SCAN predicts that NbMo in Cmmm has a near-Fermi-level density of states (DOS, window half-width ≈ 0.2 eV) of 0.599 states/eV per atom and a mean carrier speed at the Fermi energy of 7.804 10⁵ m/s.

r2SCAN meta-GGA gives Cd₂SeTe in Pmn2₁ an average volume per atom of 32.0 Å³/atom.